DFT results

With TM, we obtain for an Al-on-Pb substitution (Al_Pb) (site 3 of 3) in monoclinic Bi2Pb3S6 (C2/m) (8.33% Al-doped) a calculated widest gap near the Fermi level of 0.805 eV and a calculated gap between filled and empty levels of 0.000 eV.
Calculations on a neutral Y-on-La antisite (site 2 of 3) in La3YO6 (P-6m2) (30-atom cell) with LDA yield a calculated widest gap near the Fermi level of 1.468 eV and a calculated gap between filled and empty levels of 1.468 eV.
Calculations on a neutral Cd-on-Ba antisite in Ba2CdSb2 (Ibam) (30-atom cell) with DD-RSH-CAM yield a calculated widest gap near the Fermi level of 0.682 eV and a calculated gap between filled and empty levels of 0.682 eV.
With GW (G₀W₀@r²SCAN), we obtain for a neutral Sb-on-Ga antisite in Ga2AlPSb2 (I-4m2) (30-atom cell) a calculated widest gap near the Fermi level of 0.667 eV and a calculated gap between filled and empty levels of 0.667 eV.